Calculated properties

## tetragonal ordered Zr₀.₇₅Ti₀.₂₅N (space group I4/mmm, no. 139), (100) slab, 11.2-Å-thick slab
optB88-vdW results
mean density of states in a window of roughly ±0.2 eV centred on EF: 0.391 states/eV per atom

## La3Cu4P4O2 (space group I4/mmm), (101) surface, 11.8 Å film
r2SCAN meta-GGA results
mean density of states in a window of roughly ±0.2 eV centred on EF: 0.298 states/eV per atom

## orthorhombic ordered Hf₀.₂₅Ti₀.₇₅Si (space group Pmc2₁, no. 26), (010) slab, 10.1-Å-thick slab
DFT (PBEsol) results
mean density of states in a window of roughly ±0.2 eV centred on EF: 0.760 states/eV per atom

## ScPtSn, (110) film, about 9 Å thick
HSE06 hybrid DFT results
mean density of states in a window of roughly ±0.2 eV centred on EF: 0.433 states/eV per atom

## rhombohedral BaCa₂Mg₂In₂ (space group R-3m, no. 166)
r2SCAN meta-GGA results
mean density of states in a window of roughly ±0.2 eV centred on EF: 0.357 states/eV per atom

## orthorhombic LaRhSn₂ (space group Cmcm, no. 63)
r2SCAN+D3(BJ)-ATM results
mean density of states in a window of roughly ±0.2 eV centred on EF: 0.441 states/eV per atom

## rhombohedral Co₃Ge₂ (space group R-3m, no. 166), (10-11) slab, 8.3-Å-thick slab
DFT (PBEsol) results
mean density of states in a window of roughly ±0.2 eV centred on EF: 1.238 states/eV per atom
spin polarization ratio near the Fermi energy: -43.59 %
largest single-site spin moment (m_max): 1.225 Bohr magnetons

## rhombohedral La₆Al₇ (space group R-3m, no. 166), (10-11) slab, 5.0-Å-thick slab
DFT (PBEsol) results
mean density of states in a window of roughly ±0.2 eV centred on EF: 0.887 states/eV per atom

## NbPt₃, slab model of the (100) surface, ≈9 Å thick, Pt → Pd substitution at the outermost Pt sites
WC results
mean density of states in a window of roughly ±0.2 eV centred on EF: 0.779 states/eV per atom

## orthorhombic MgPdGa (space group Pnma, no. 62), (100) slab, 11.6-Å-thick slab
r2SCAN meta-GGA results
mean density of states in a window of roughly ±0.2 eV centred on EF: 0.391 states/eV per atom

## tetragonal TiPt₃ (space group I4/mmm, no. 139), (100) slab, 7.8-Å-thick slab
DFT (PBEsol) results
mean density of states in a window of roughly ±0.2 eV centred on EF: 0.866 states/eV per atom

## VSnPt2Se8 (space group C2/m), sheet, 1 layer
r2SCAN+rVV10 results
mean density of states in a window of roughly ±0.2 eV centred on EF: 0.314 states/eV per atom
largest single-site spin moment (m_max): 1.325 Bohr magnetons

## rhombohedral BaIrNiZn (space group R3m, no. 160), (11-20) slab, 6.4-Å-thick slab
HSE06 hybrid DFT results
remark: doubtful: the cells may differ in a second way, such as a distortion that only some of them made, so their differences needn't come from the stated change
mean density of states in a window of roughly ±0.2 eV centred on EF: 0.514 states/eV per atom

## tetragonal YNbSi (space group I4/mmm, no. 139)
r2SCAN meta-GGA results
mean density of states in a window of roughly ±0.2 eV centred on EF: 1.028 states/eV per atom

## monoclinic Ba₄PdAu (space group C2/c, no. 15), (001) slab, 6.4-Å-thick slab
HISS results
mean density of states in a window of roughly ±0.2 eV centred on EF: 0.822 states/eV per atom

## tetragonal HoNi₂Ge₂ (space group I4/mmm, no. 139)
MS-B86bl results
remark: not the ground state
mean density of states in a window of roughly ±0.2 eV centred on EF: 1.111 states/eV per atom
spin polarization ratio near the Fermi energy: -42.17 %
largest single-site spin moment (m_max): 3.769 Bohr magnetons

## orthorhombic NbWMo₂ (space group Immm, no. 71), (010) slab, 9.0-Å-thick slab
DFT (PBEsol) results
mean density of states in a window of roughly ±0.2 eV centred on EF: 0.708 states/eV per atom

## trigonal La₂Pd₆Sn (space group P-3m1, no. 164), (10-10) slab, 9.9-Å-thick slab
r2SCAN+SOC results
remark: doubtful
mean density of states in a window of roughly ±0.2 eV centred on EF: 0.583 states/eV per atom

## rhombohedral VSn₂Se₆ (space group R-3, no. 148), atomically thin sheet, 2 ML
DFT-LDA results
remark: not the ground state; doubtful
mean density of states in a window of roughly ±0.2 eV centred on EF: 0.298 states/eV per atom

## tetragonal Zr₅Mo (space group P4/mmm, no. 123), (101) slab, 9.5-Å-thick slab
HSE06 hybrid DFT results
mean density of states in a window of roughly ±0.2 eV centred on EF: 1.055 states/eV per atom

## Sc3Pd2Zn (space group P4/mmm), (110) surface, 7.0 Å film
HSE06 hybrid DFT results
remark: doubtful
mean density of states in a window of roughly ±0.2 eV centred on EF: 0.520 states/eV per atom

## tetragonal MgNi₂Ga (space group P4/mmm, no. 123)
HSE06 hybrid DFT results
mean density of states in a window of roughly ±0.2 eV centred on EF: 0.382 states/eV per atom
average electron speed at the Fermi level: 6.778 10⁵ m/s

## orthorhombic ordered Pt₃Ge₁.₅Si₀.₅ (space group Amm2, no. 38), (010) slab, 5.2-Å-thick slab
HSE03 results
mean density of states in a window of roughly ±0.2 eV centred on EF: 0.319 states/eV per atom

## orthorhombic Ti₅C₄O (space group Immm, no. 71), (001) slab, 7.6-Å-thick slab
HSE06 hybrid DFT results
mean density of states in a window of roughly ±0.2 eV centred on EF: 0.161 states/eV per atom